Simulation summary

formula; symmetry; case; theory; remark; result
C2NbSi2TiZr2; #25; -; MACE-MPA-0 (machine-learned potential); -; volume per atom 15.2 Å³/atom
CdGeMgO6Si; #146; -; PBEsol; -; volume per atom 9.5 Å³/atom
Co3Fe3Ni5Pt; #6; ε_[001] = -1.2%, uniaxial; PET-OMat-S (machine-learned potential); -; "energy relative to the unstrained structure 0.878 meV atom⁻¹; tension-positive uniaxial stress -2.027 GPa"
hexagonal F6K2Mn; -; -; r2SCAN; -; net spin moment 0.33 Bohr magnetons per atom
InSbTe3; -; 2D form, uniaxial ε = +2% along the shortest lattice translation; PBE; doubtful; EA 4.63 eV
CCr2N; #166; treated as non-magnetic; PBE; -; "mean density of states in a window of roughly ±0.2 eV centred on EF 1.433 states/eV per atom; mean magnitude of the group velocity on the Fermi surface 2.088 10⁵ m/s"
As2BrIO2; #99; -; r2SCAN+D3(BJ); -; theoretical min. direct gap 1.478 eV
InN3Sc2; #164; ε_[0001] = +2%, uniaxial; r2SCAN; without LO-TO splitting; highest optical phonon frequency at Γ 625 cm^-1
Cr3NiO6; R3; -; CHGNet 0.3.0 (machine-learned potential); not the ground state; "second-order elastic constant C44 66.84 GPa; Poisson's ratio (Voigt–Reuss–Hill average) 0.325; polycrystalline longitudinal sound velocity 6.410 km s⁻¹; shear sound speed (polycrystalline) 3.265 km s⁻¹; Debye temperature from elastic constants 504.0 K"
Ir3Ni2RuSi3; #156; uniaxial ε_[0001] = -3%, ε⊥ = 0; PBEsol; -; "mean density of states in a window of roughly ±0.2 eV centred on EF 0.665 states/eV per atom; energy relative to the unstrained structure 11.58 meV atom⁻¹; tension-positive uniaxial stress -8.607 GPa"
W2S3Se; -; sheet; HSE06; -; theoretical min. direct gap 2.303 eV
HfO8Si2Sn; #3; biaxial ε∥ = +1%, (010) plane; PBE; -; "lattice constant a 5.376 Å; b 5.335 Å; c-axis lattice parameter 5.377 Å; theoretical density 5.842 g/cm^3; mean nearest-neighbor separation 1.843 Å; smallest first-neighbour distance of silicon 1.794 Å"
Se; C2/m; -; r2SCAN+D4; -; relative energy E_rel (reference: P3221 structure) 199.2 meV atom⁻¹
Sb2Se3Y4; #215; fixed Y4Sb2Te3 cell; r2SCANh; -; theoretical band gap 1.03 eV
cubic O3Re; #221; -; BLYP+U; without LO-TO splitting; highest optical phonon frequency at Γ 656 cm^-1
K2NiF4-type Ca2O4Si; -; biaxial ε∥ = +1%, (110) plane; vdW-DF-cx; doubtful; hole effective mass (harmonic mean over directions) 1.108 m₀